| Formula | Space group | System | Theory | Result |
|---|---|---|---|---|
| Mo4AlSn | I422 | - | MS1 | density of states within about 0.2 eV of the Fermi level 0.882 states/eV per atom |
| Ba-Li-Zn-Al compound BaLiZnAl | R3m | at the lattice parameters of BaCuZnAl | r2SCAN | density of states within about 0.2 eV of the Fermi level 0.529 states/eV per atom; mean Fermi velocity 4.187 10⁵ m/s |
| NpRu2Si2 (neptunium ruthenium silicide) | I4/mmm | - | PBEsol | density of states within about 0.2 eV of the Fermi level 2.109 states/eV per atom; spin polarisation near the Fermi level 74.52 %; shear modulus (Hill average) 56.77 GPa; Young's modulus (Hill average) 153.6 GPa; elastic constant C11 221.7 GPa; elastic constant C12 185.8 GPa |
| SrCo2O3 (strontium cobalt oxide) | Cmmm | +1.12% shear deformation between [001] and [010] | PBEsol | density of states within about 0.2 eV of the Fermi level 0.855 states/eV per atom; spin polarisation near the Fermi level -73.78 %; energy relative to the unstrained cell 0.122 meV/atom; shear stress 0.275 GPa |
| Pt6Ag2Zn | Fmmm | - | r2SCAN+SOC | density of states within about 0.2 eV of the Fermi level 0.778 states/eV per atom |
| AuZn5 | Cmmm | - | LAK | density of states within about 0.2 eV of the Fermi level 0.235 states/eV per atom |
| Cr-Ni compound CrNi3 | Pmmn | - | PBEsol | density of states within about 0.2 eV of the Fermi level 1.147 states/eV per atom; spin polarisation near the Fermi level 2.49 %; largest spin moment on one atom 0.145 μB |
| Lu2PN2 | I4/mmm | - | HSE06 | density of states within about 0.2 eV of the Fermi level 0.325 states/eV per atom |
| ReB3 | R-3m | - | LDA | density of states within about 0.2 eV of the Fermi level 0.321 states/eV per atom |
| Zr6PdBi2 | P-62m | - | rev-vdW-DF2 | density of states within about 0.2 eV of the Fermi level 0.738 states/eV per atom |
| L12 TiIr3 | Pm-3m | under 4 GPa pressure | WC | density of states within about 0.2 eV of the Fermi level 0.675 states/eV per atom; mean Fermi velocity 4.896 10⁵ m/s |
| BaEuCu2Se2F2 | P4mm | +2% (001) biaxial strain, out-of-plane dimension fixed | PBEsol | density of states within about 0.2 eV of the Fermi level 1.121 states/eV per atom; spin polarisation near the Fermi level 99.28 %; largest spin moment on one atom 6.634 μB; energy relative to the unstrained cell 5.960 meV/atom; mean in-plane stress, positive in tension 2.813 GPa |